Simulation summary

Formula; Space group; Case; measured; Functional; Onset of strong absorption (10 per μm) [eV]; Reflectance at 589 nm [%]; Refractive index at 589 nm; Extinction coefficient at 589 nm; Refractive index at 193 nm; Extinction coefficient at 193 nm
Sc4P2SbAsO16; Immm; +2.4% uniaxial strain along [010], other dimensions held; -; DFT (PBEsol); 4.425; 15.41; 2.289; 0.081; 2.293; 0.896
BiF3; P6_3/mmc; at 7.5 GPa; BiF3 (cubic, Fm-3m) at ambient pressure: refractive index 1.74 (at 589 nm); DFT (PBEsol); 5.442; 12.17; 2.072; 0.000; 2.518; 1.243